Calculated properties

Ca₂Pd₃, slab model of the (110) surface, t ≈ 9 Å, outermost Ca atoms replaced with La; optPBE-vdW; theoretical energy band gap 0.00 eV
HgSbAs (P3m1), (112̄0) surface plane, film thickness 4.0 Å; HSE06; theoretical energy band gap 0.53 eV
ordered AlTeBr₀.₅I₀.₅ (P1); rev-vdW-DF2; theoretical energy band gap 1.73 eV
Fe₅Pd (P2/m); PBEsol+DMFT; theoretical energy band gap 0.00 eV
MgTi4O8 (F-43m), (001) surface, 12.6 Å film; HISS; theoretical energy band gap 0.00 eV
Fe5Al4Si (P4/mmm), (101) surface, 8.3 Å film; PBEsol (remark: doubtful); theoretical energy band gap 0.00 eV
FeRh4Si2 (R-3m), (10-11) surface, 6.9 Å film; vdW-DF-C09; theoretical energy band gap 0.00 eV
Cs₂HfCl₅I (I4mm); evGW0@r2SCAN; theoretical energy band gap 6.17 eV
Pd₄Au₃Al (I4/mmm), (100) surface plane, film thickness 6.1 Å; WC; theoretical energy band gap 0.00 eV
CdSe (P4₂/mnm), (001) surface plane, film thickness 8.6 Å; HSEsol; theoretical energy band gap 2.32 eV [lab value: CdSe (phase not stated): band gap = 1.7 eV (n-type electrode)]
CuNCO (P2₁/m); vdW-DF; theoretical energy band gap 1.79 eV
Y₃Rh₂NiIn₃ (P6̄2m), (101̄0) surface plane, film thickness 6.4 Å; r2SCAN+rVV10; theoretical energy band gap 0.00 eV